DFT results

| Crystal | Symmetry | Case | Theory | Remark | Result |
|---|---|---|---|---|---|
| ordered MgSe0.5Te0.5 | I-42d | +1.2% equibiaxial strain in (001) | GGA-PBEsol | - | calculated electronic band gap 2.19 eV |
| LaPtSb | P63mc | - | rSCAN | - | ΔHf -1.33 eV/atom |
| GeO | Fm-3m | - | r2SCAN+rVV10 | - | calculated electronic band gap 0.00 eV |
| InMn2C2 | Cmmm | - | GGA-PBEsol | not the ground state | average DOS within approximately ±0.2 eV of the Fermi level 0.551 states/eV per atom; spin polarization ratio near the Fermi energy -34.18 %; maximum local spin moment 2.802 Bohr magnetons |
| AlNi | P2_13 | - | OFR2 | - | average DOS within approximately ±0.2 eV of the Fermi level 0.350 states/eV per atom |
| AuPtLaZn | R3m | - | PET-MAD-S 1.6 (machine-learned potential) | - | elastic modulus C44 31.72 GPa; ν_VRH 0.338; polycrystalline longitudinal sound velocity 3.403 km s⁻¹; shear sound speed (polycrystalline) 1.684 km s⁻¹; θD^el 202.9 K |
| Ga4Cu3Ti | P4/mmm | - | GGA-PBEsol | - | average DOS within approximately ±0.2 eV of the Fermi level 0.510 states/eV per atom; GH 37.19 GPa; isotropic Young's modulus in the Voigt–Reuss–Hill (VRH) scheme 101.5 GPa; elastic modulus C11 187.3 GPa; elastic modulus C12 74.49 GPa; elastic modulus C13 113.2 GPa |
| AuWSe4 | P2/m | - | r²SCAN | - | mean distance between the tungsten site and the 6 closest atoms 2.532 angstrom |
| SnSeS4 | P2/m | - | r2SCAN+rVV10 | - | min. optical phonon freq. at Γ (imag. as negative) -87.50 cm^-1 |
| Zr4CN | I-4m2 | - | r²SCAN | - | ΔHf -1.06 eV/atom |
| AgCu4Au | F-43m | - | HSE | - | calculated electronic band gap 0.00 eV |
| MoNb2CN2 | Amm2 | - | r²SCAN | - | volume 10.8 A^3/atom |
| CaS3 | Aea2 | -2.25% biaxial (001) strain at constant perpendicular cell length | r²SCAN | - | mean NN distance 2.261 angstrom; shortest bond length from S to its first coordination sphere 2.068 angstrom; longest S–neighbour distance in the first coordination sphere 2.068 angstrom |
| La2Ca3 | R-3m | at 6 gigapascals | HSE | - | calculated electronic band gap 0.00 eV |
| Y4SeS3Cl4 | Fmm2 | - | r2SCAN+D3(BJ) | - | ΔHf -2.56 eV/atom |
| GaAl2BN4 | I-4 | at 6 GPa | r²SCAN | - | volume 9.2 A^3/atom |
| HfPdIn | Cmcm | - | r2SCAN+D3(BJ)-ATM | - | ΔHf -0.55 eV/atom |
| ZrHf2CN2 | P3m1 | - | r²SCAN | - | unit-cell parameter a 3.248 angstrom; unit cell dimension c 7.945 angstrom; ρ 11.17 g/cm^3; mean NN distance 2.259 angstrom |
| Ni3S | Cmcm | +4.5% biaxial (001) strain at constant perpendicular cell length | WC | - | average DOS within approximately ±0.2 eV of the Fermi level 1.216 states/eV per atom |
| Au5Y | P4/mmm | - | r²SCAN | - | phonon contribution to the basal-plane electrical resistivity at 300 K 14.92 μΩ cm; phonon-limited resistivity along the c axis at 300 K 16.44 μΩ cm; electron-phonon mass enhancement parameter λ 0.469; average distance an electron travels between collisions at 300 K 10.39 nm |
| AlCuNiTi | P6_3mc | - | r²SCAN | - | ΔHf -0.44 eV/atom |
| Ni2CuTa4 | Cmmm | - | PET-OMat-S (machine-learned potential) | without LO-TO splitting | highest optical phonon frequency at Γ 325 cm^-1 |
| ordered Ge0.25Si0.75C | P-4m2 | ε_[001] = -3%, uniaxial | r²SCAN | - | min. optical phonon freq. at Γ (imag. as negative) 219.6 cm^-1; relative permittivity εr (electronic contribution, averaged over directions) 6.770; orientationally averaged refractive index in the long-wavelength limit 2.602 |
| stannite GaZn2CuS4 | - | - | PET-OMAD-S (machine-learned potential) | - | orientation-averaged phonon thermal conductivity at 300 K 17.91 W/(m K); κL perpendicular to c at 300 K 17.77 W/(m K); κL,c(300 K) 18.18 W/(m K); lattice thermal conductivity (κxx + κyy + κzz)/3 at 300 K with one isotope per element 18.36 W/(m K) |
| Ir3In2Al | P4/mmm | +1.2% biaxial strain in the (001) plane | r²SCAN | - | volume 15.8 A^3/atom |
| AlB4N5 | R3m | - | GFN1-xTB (tight binding) | - | electron effective mass 2.46 mₑ |
| Pt2Nb | I4/mmm | - | optB86b-vdW | - | min. optical phonon freq. at Γ (imag. as negative) 109.6 cm^-1 |
| ordered Na2Se0.25S0.75 | Pm-3m | - | PET-OMat-S (machine-learned potential) | - | volume 24.4 A^3/atom |
| Al2Ga2B3As7 | I-4m2 | - | GGA-PBEsol | - | shear sound speed (polycrystalline) 3.485 km s⁻¹; θD^el 434.8 K |
| Al3ZnMg3Ge2 | P-62m | - | WC | - | average DOS within approximately ±0.2 eV of the Fermi level 0.269 states/eV per atom |
| Na2CsAs | R-3m | - | rev-vdW-DF2 | doubtful: it includes the strain energy of another functional's geometry | ΔHf -0.38 eV/atom |
| NiMg2N2 | C2/m | +3% equibiaxial strain in (001) | vdW-DF-cx | - | calculated electronic band gap 0.00 eV |